Computed values

K2V2O5 (P4/mmm, tetragonal)
functional: r2SCAN+U
remark: the magnetic order is undecided
net magnetization: 0.22 μB/atom

AlCrTaO6 (P4_2nm, tetragonal)
functional: r2SCAN+U
net magnetization: 0.22 μB/atom